DFT results

solid Ti(C9H20N3)2Cl2 (C9H20N3 has SMILES CCN=C([N-]C(C)(C)C)N(C)C), molecular crystal, space group P21/c, 4 formula units per primitive cell, hypothetical packing copied from the Zr analogue, an ordered model of a disordered crystal
functional: PBE0-D4//rev-vdW-DF2
remark: the same calculation in rev-vdW-DF2 missed its lab check on differences between like compounds
static sublimation energy without vibrational contributions: 135.5 kJ/mol
ΔH_subl at 298 K (est., static energy less 2RT): 130.5 kJ/mol
van der Waals (D4) contribution to the static-lattice sublimation energy: 137.0 kJ/mol

solid Fe(C8H18N)2 (C8H18N has SMILES CC(C)(C)[N-]C(C)(C)C), molecular crystal, space group P212121, 4 formula units per primitive cell
functional: r2SCAN-D4//rev-vdW-DF2
remark: the same calculation in rev-vdW-DF2 missed its lab check on differences between like compounds
static sublimation energy without vibrational contributions: 101.8 kJ/mol
ΔH_subl at 298 K (est., static energy less 2RT): 96.9 kJ/mol

solid Gd(C9H19N2)(C5Me5)2 (C9H19N2 has SMILES CCC(=NC(C)C)[N-]C(C)C), molecular crystal, space group P21/c, 4 formula units per primitive cell, hypothetical packing copied from the Y analogue
functional: r2SCAN+rVV10//rev-vdW-DF2
remark: the same calculation in rev-vdW-DF2 missed its lab check on differences between like compounds
static sublimation energy without vibrational contributions: 156.9 kJ/mol
ΔH_subl at 298 K (est., static energy less 2RT): 152.0 kJ/mol

the sublimation 2 BiBr3(s) → Bi2Br6(g), layered structure, space group C2/m, 2 formula units per primitive cell
functional: PBE0-D4//rev-vdW-DF2
remark: the same calculation in rev-vdW-DF2 missed its lab check on differences between like compounds
static sublimation energy without vibrational contributions: 223.8 kJ/mol
enthalpy of sublimation at 298 K: 219.1 kJ/mol

sublimation 1/2 Zn2(C17H32N3)2(Et)2(s) → ZnC19H37N3(g) (C17H32N3 has SMILES CCN(CC)C(=NC1CCCCC1)[N-]C1CCCCC1), molecular crystal, space group P-1
functional: r2SCAN+rVV10//rev-vdW-DF2
remark: the same calculation in rev-vdW-DF2 missed its lab check on differences between like compounds
static sublimation energy without vibrational contributions: 177.1 kJ/mol
enthalpy of sublimation at 298 K: 173.9 kJ/mol

sublimation Os2(C5Me5)2H4(s) → Os2(C5Me5)2H4(g), molecular crystal, space group P2/c, 2 formula units per primitive cell
functional: r2SCAN+rVV10//rev-vdW-DF2
remark: the same calculation in rev-vdW-DF2 missed its lab check on differences between like compounds
static sublimation energy without vibrational contributions: 142.5 kJ/mol
enthalpy of sublimation at 298 K: 142.6 kJ/mol

solid Fe(C9H12Br)2 (C9H12Br has SMILES CC(C)(C)[c-]1ccc(Br)c1), molecular crystal, space group P21/c, 4 formula units per primitive cell
functional: PBE0-D4//rev-vdW-DF2
remark: the same calculation in rev-vdW-DF2 missed its lab check on differences between like compounds
static sublimation energy without vibrational contributions: 101.8 kJ/mol
ΔH_subl at 298 K (est., static energy less 2RT): 96.8 kJ/mol
van der Waals (D4) contribution to the static-lattice sublimation energy: 117.5 kJ/mol

crystalline OsOF5, molecular crystal, space group Pna21, 4 formula units per primitive cell
functional: PBE0-D4//rev-vdW-DF2
remark: the same calculation in rev-vdW-DF2 missed its lab check on differences between like compounds
static sublimation energy without vibrational contributions: 48.6 kJ/mol
enthalpy of sublimation at 298 K: 43.6 kJ/mol
van der Waals (D4) contribution to the static-lattice sublimation energy: 48.2 kJ/mol

solid C3H12BN (SMILES [BH3-][NH2+]CCC), molecular crystal, space group P21/c, 4 formula units per primitive cell
functional: PBE0-D4//rev-vdW-DF2
remark: the same calculation in rev-vdW-DF2 missed its lab check on differences between like compounds
static sublimation energy without vibrational contributions: 91.7 kJ/mol
enthalpy of sublimation at 298 K: 87.0 kJ/mol
van der Waals (D4) contribution to the static-lattice sublimation energy: 44.9 kJ/mol

solid Sr(hmds)2(tmeda), molecular crystal, space group C2/c, 2 formula units per primitive cell
functional: r2SCAN+rVV10//rev-vdW-DF2
remark: the same calculation in rev-vdW-DF2 missed its lab check on differences between like compounds
static sublimation energy without vibrational contributions: 162.7 kJ/mol
ΔH_subl at 298 K (est., static energy less 2RT): 157.7 kJ/mol

solid Zn(tmeda)(C4H9)2 (C4H9 has SMILES C[CH-]CC), molecular crystal, space group C2/c, 2 formula units per primitive cell
functional: r2SCAN-D4//rev-vdW-DF2
remark: the same calculation in rev-vdW-DF2 missed its lab check on differences between like compounds
static sublimation energy without vibrational contributions: 112.7 kJ/mol
ΔH_subl at 298 K (est., static energy less 2RT): 107.7 kJ/mol
van der Waals (D4) contribution to the static-lattice sublimation energy: 67.2 kJ/mol

sublimation 1/2 In2(C4H7O3)2(Me)4(s) → InC6H13O3(g) (C4H7O3 has SMILES COC(=O)C(C)[O-]), molecular crystal, space group P21
functional: r2SCAN-D4//rev-vdW-DF2
remark: the same calculation in rev-vdW-DF2 missed its lab check on differences between like compounds
static sublimation energy without vibrational contributions: 141.2 kJ/mol
enthalpy of sublimation at 298 K: 134.4 kJ/mol

solid Ga(C8H7F3NO2)3 (C8H7F3NO2 has SMILES Cc1nc(C=C([O-])C(F)(F)F)oc1C), molecular crystal, space group Pbca, 8 formula units per primitive cell, hypothetical packing copied from the Al analogue
functional: r2SCAN-D4//rev-vdW-DF2
remark: the same calculation in rev-vdW-DF2 missed its lab check on differences between like compounds
static sublimation energy without vibrational contributions: 151.3 kJ/mol
ΔH_subl at 298 K (est., static energy less 2RT): 146.4 kJ/mol
van der Waals (D4) contribution to the static-lattice sublimation energy: 96.1 kJ/mol

solid Ni(thd)2(phen), molecular crystal, space group P-1, 2 formula units per primitive cell, an ordered model of a disordered crystal
functional: r2SCAN+rVV10//rev-vdW-DF2
remark: the same calculation in rev-vdW-DF2 missed its lab check on differences between like compounds
static sublimation energy without vibrational contributions: 192.3 kJ/mol
ΔH_subl at 298 K (est., static energy less 2RT): 187.3 kJ/mol

sublimation Cd2(C7H14NS2)4(s) → Cd2(C7H14NS2)4(g) (C7H14NS2 has SMILES CC(C)N(C(=S)[S-])C(C)C), molecular crystal, space group P21/c, 2 formula units per primitive cell
functional: rev-vdW-DF2
remark: this method missed its lab check on differences between like compounds; this functional's sublimation energies depend on the pseudopotentials
static sublimation energy without vibrational contributions: 267.9 kJ/mol
enthalpy of sublimation at 298 K: 264.9 kJ/mol
cohesive energy of the crystal relative to unrelaxed molecules: 276.6 kJ/mol
negative of the intramolecular strain energy in the crystal: -8.7 kJ/mol

solid Cu3(C9H24N3Si2)2(hmds) (C9H24N3Si2 has SMILES CN(C)C(=N[Si](C)(C)C)[N-][Si](C)(C)C), molecular crystal, space group C2/c, 2 formula units per primitive cell
functional: r2SCAN-D4//rev-vdW-DF2
remark: the same calculation in rev-vdW-DF2 missed its lab check on differences between like compounds
static sublimation energy without vibrational contributions: 154.0 kJ/mol
enthalpy of sublimation at 298 K: 152.1 kJ/mol
van der Waals (D4) contribution to the static-lattice sublimation energy: 118.5 kJ/mol